{"compound": "PdZnIn", "space_group": "I4/mmm, no. 139", "method": "r2SCAN meta-GGA", "plasma frequency [eV]": 7.01, "rms electron group velocity at EF [×10⁵ m/s]": 9.90, "ρλ [×10⁻¹⁶ Ω m²]": 10.3, "minimum plasma frequency [eV]": 6.92, "maximum plasma energy ħω_p [eV]": 7.18, "ρλ product along the best axis [×10⁻¹⁶ Ω m²]": 10.1}
{"compound": "CaAs2S4", "space_group": "P1, no. 1", "method": "r2SCAN+rVV10 shifted to the HSE06 gap", "refractive index at 589 nm for light polarized at 15° to b": 2.74, "refractive index (589 nm, nearly ⊥ ab plane)": 3.22, "principal refractive index at 589 nm (14° from a)": 3.69}
{"compound": "SrY3Fe", "space_group": "Pm-3m", "method": "r2SCAN meta-GGA", "average volume of strontium atoms by Bader partitioning [Å^3]": 26.1, "average volume of yttrium atoms by Bader partitioning [Å^3]": 29.7, "average volume of iron atoms by Bader partitioning [Å^3]": 48.2}
{"compound": "PbCdF4", "space_group": "P4/mmm, no. 123", "method": "r2SCAN meta-GGA", "mh (∥ ab) [m_e]": 3.6, "effective mass of holes in the c direction [m_e]": 1.6}
{"compound": "ZrCoGa", "space_group": "P-62m, no. 189", "method": "r2SCAN meta-GGA", "plasma frequency [eV]": 2.22, "rms electron group velocity at EF [×10⁵ m/s]": 2.53, "ρλ [×10⁻¹⁶ Ω m²]": 28.5, "minimum plasma frequency [eV]": 1.08, "maximum plasma energy ħω_p [eV]": 3.52, "ρλ product along the best axis [×10⁻¹⁶ Ω m²]": 12.5}
{"compound": "Ca4N2ClF", "space_group": "R-3m", "method": "r2SCAN shifted to the HSE06 gap", "photon energy hν at the 1 per micron onset of direct absorption [eV]": 3.34, "theoretical absorption onset relative to the band gap [eV]": 0.02, "photon energy hν at the 10 per micron onset of direct absorption [eV]": 3.60, "coefficient of direct absorption for 589 nm light [per μm]": 0.00, "maximum theoretical PV efficiency for a 0.5-micrometer-thick absorber (direct absorption only) [%]": 2.1}
{"compound": "SrPdAl5", "space_group": "P4/mmm, no. 123", "method": "r2SCAN meta-GGA", "electric field gradient Vzz at Sr [×10²¹ V/m²]": 1.61, "asymmetry parameter of the electric field gradient at Sr": 0.00, "unsigned quadrupole coupling constant (QCC) of Sr [MHz]": 11.9, "highest nuclear quadrupole resonance frequency of strontium [MHz]": 1.98, "electric field gradient Vzz at Pd [×10²¹ V/m²]": -0.94, "asymmetry parameter of the electric field gradient at Pd": 0.00}
{"compound": "α-NdIr2Si2", "method": "r2SCAN meta-GGA", "average volume per atom [Å3/atom]": 17}